Computed values

Cu2Na2Si4O11 (P-1, no. 2) by r²SCAN+U -> magnetization M 0.00 μB/atom
K3Mg2HgF9 (P-3m1) by DFT (r2SCAN) -> effective hole mass parallel to the ab plane 6.3 mₑ, hole effective mass along the c axis 25 mₑ
Cr4CdAgSe8 (F-43m, no. 216) by DFT (r2SCAN) -> Fermi-level DOS projected onto Ag 4d orbitals (per eV per Ag atom) 0.28, Fermi-level DOS projected onto Cd 4d orbitals (per eV per Cd atom) 0.021, Fermi-level DOS projected onto Cr 3d orbitals (per eV per Cr atom) 0.21, Fermi-level DOS projected onto Se 4p orbitals (per eV per Se atom) 0.45
Zn4Pd2Sr (P42/mnm, no. 136) by DFT (r2SCAN) -> reflectance at 450 nm 50 %, reflectance at 550 nm 59 %, reflectance at 633 nm 61 %, reflectance at 650 nm 60 %